Simulation summary

We ran DFT (PBEsol) on CaPbF6 (R-3) (remark: doubtful: it relaxed to a cell whose proportions differ from the given one's by over 8%) and found that its orientationally averaged effective hole mass (harmonic average) is 7.846 mₑ, its Hill-averaged shear modulus GH is 11.00 GPa, its Young's modulus E in the Hill approximation is 21.78 GPa, its single-crystal elastic constant C11 is 20.08 GPa and its single-crystal elastic constant C12 is -9.16 GPa. When Ru3As2 (P-3m1) is calculated with HSE06 hybrid DFT, the lowest Γ-point phonon frequency excluding acoustic modes (imaginary reported as negative) is 132.5 cm^-1. When Y6AlSnC2 (Fm-3m) is calculated with r2SCAN meta-GGA (remark: without LO-TO splitting), the top zone-centre optical mode is 495 cm^-1. We ran DFT-LDA on RbLiO (F-43m) and found that its formation energy is -1.11 eV per atom. We ran r2SCAN meta-GGA on MgZn3S2Te2 (R3m) (remark: without LO-TO splitting) and found that its top zone-centre optical mode is 331 cm^-1. When MgPtPdSi (Pmmm) is calculated with DFT (PBEsol), the formation energy is -0.66 eV per atom. We ran MACE-MPA-0 (machine-learned potential) on Sr2Pd (I4/mmm) and found that its formation energy is -0.41 eV per atom. We ran mBJ on CdHg4S4Se (R3m) and found that its calculated energy gap is 0.79 eV. We ran HSE06 hybrid DFT on ordered Cd0.375Zn0.625O (P3m1) and found that its calculated minimum vertical band gap is 1.298 eV. When AsSe2 (P21) is calculated with HSE06+D3(BJ), the calculated energy gap is 1.41 eV. We ran PET-OMat-S (machine-learned potential) on MgGaBi (F-43m) and found that its lowest Γ-point phonon frequency excluding acoustic modes (imaginary reported as negative) is 60.80 cm^-1. We ran r2SCAN+SOC on Cu2BeSiS3Se (Cm) and found that its volume per atom is 17.3 Å3/atom.